Task: estimate the HSE06 (relaxed in HSE06) result for self-trapped holes (a peroxide at charge +2) in amorphous Ga-Zn oxide (Ga:Zn = 5:1) (on atoms within a few Å of an O site at the top of the valence band, originally bonded to Ga at 1.88 Å, Ga at 1.91 Å, Zn at 1.92 Å) (remark: a learned potential made the glass; not checked against measurements, and a related check on crystals missed; one site in one model).
Answer: (0/2+) level's depth below the conduction band minimum 2.61 eV, (+/2+) level's depth below the conduction band minimum 2.39 eV, (0/+) level's depth below the conduction band minimum 2.82 eV, (0/2+) level relative to the valence band maximum 0.76 eV, (+/2+) level relative to the valence band maximum 0.98 eV and (0/+) level relative to the valence band maximum 0.54 eV

Q: What does r2SCAN+rVV10 give for the reaction O-H* + Hf(MeCp)2Me(OMe) → O-Hf(MeCp)2Me* + MeOH (first ligand exchange) on hydroxylated (101) surface of α-cristobalite SiO<sub>2</sub>, 4.9 OH nm⁻², all single silanols (in-plane supercell area 1.63 nm²) (remark: this method missed its lab check on barriers)?
A: The E<sub>a</sub> from the adsorbed state is 0.37 eV, the apparent barrier referenced to separated reactants is -0.74 eV, the barrier for the back reaction of the adsorbed products is 0.68 eV and the overall reaction barrier, maximum energy rise from any state to a subsequent state, including product desorption is 0.71 eV.

Q: What does DD-PBE0 give for an O vacancy in amorphous InGaZnO4 (cooled at 270 K/ps) (Fermi level at the conduction band minimum, against ½O2) (remark: a learned potential made the glass; not checked against measurements; some of its traps are shallow in r2SCAN, and may ionise in a larger cell)?
A: The standard deviation of the defect formation energy across sites (q = 0) is 0.46 eV.

Task: estimate the r²SCAN result for an O atom (bonded to 3 Ga at 1.87 to 1.88 Å) in amorphous-phase Ga<sub>2</sub>O<sub>3</sub> (defect-free, melt-quenched sample 2) (remark: such values missed their lab check; a learned potential made the glass).
Answer: C_Q(¹⁷O) 5.65 MHz and electric field gradient asymmetry parameter 0.14